First-principles data

| Compound | Space group | Case | Method | Remark | Result |
|---|---|---|---|---|---|
| NbPbP2O8 | C2/m | - | TM | doubtful: a missing or small moment may come from starting with too little spin, or none | density of states within about 0.4 eV of the Fermi level 0.404 states/eV per atom |
| W4Nb7Mo | I4/mmm | on the lattice of Ta4Nb7Mo | HSE06 | - | density of states within about 0.4 eV of the Fermi level 0.764 states/eV per atom |
| Ag4LuLa3O4 | I4mm | - | HSE06 | - | density of states within about 0.4 eV of the Fermi level 0.186 states/eV per atom |
| CuAuBa2As2 | Amm2 | - | HSEsol | - | density of states within about 0.4 eV of the Fermi level 0.077 states/eV per atom |
| Ca2MnAg3Ge4 | C222 | - | LDA | - | density of states within about 0.4 eV of the Fermi level 0.377 states/eV per atom; spin polarisation near the Fermi level -0.29 %; largest spin moment on one atom 3.766 μB |
| NbYb6O12 | R-3 | keeping the Y6NbO12 lattice | HSE06 | - | density of states within about 0.4 eV of the Fermi level 0.598 states/eV per atom |
| Cu3HfS4 | P-43m | - | r²SCAN | - | density of states within about 0.4 eV of the Fermi level 0.733 states/eV per atom |
| ZrTa5C6 | P-3m1 | - | optB88-vdW | - | density of states within about 0.4 eV of the Fermi level 0.302 states/eV per atom |